Calculated properties

At the PBE level, Sn<sub>2</sub>FeBaO<sub>6</sub> (P4/mmm) shows a magnetic moment of 0.40 μB/atom.

At the PBE level, AlMnY<sub>2</sub>O<sub>6</sub> (R-3) shows a magnetic moment of 0.40 μB/atom.

At the r2SCAN level, NiS<sub>2</sub>O<sub>5</sub> (C2/c) shows a magnetic moment of 0.00 μB/atom.

At the PBE level, Ru<sub>2</sub>SrBaO<sub>6</sub> (P4/mmm) (under uniaxial strain of -2% in the [110] direction) shows a magnetic moment of 0.37 μB/atom.

At the LDA level, Ni<sub>4</sub>PtFe<sub>5</sub> (P4/mmm) shows a magnetic moment of 1.56 μB/atom.

According to PBE, CrCoGe<sub>2</sub> (P2<sub>1</sub>) has a magnetic moment of 0.22 μB/atom.

According to LDA, ZnMn<sub>6</sub>GeC<sub>2</sub> (P4/mmm) (under uniaxial strain of +1% in the [001] direction) has a magnetic moment of 0.71 μB/atom.

According to PBE, Fe<sub>3</sub>Re<sub>2</sub>C (P4<sub>1</sub>2<sub>1</sub>2) has a magnetic moment of 0.00 μB/atom.